Computed values

We ran r2SCAN on Pt₆Ni₂CoTi₃ (P4/mmm) and found that its bulk elastic modulus is 238 GPa. When RbNa2Al4Ti6N13 (P3m1) is calculated with r2SCAN+rVV10, the E_compound − E_competing phases is 35 meV atom⁻¹. When HgCs₂SiTe₄ (P1̄) is calculated with r2SCAN+rVV10, the calculated band gap is 1.55 eV. When NiSr₂O₄ (I4/mmm) is calculated with r2SCAN, the calculated band gap is 0.00 eV.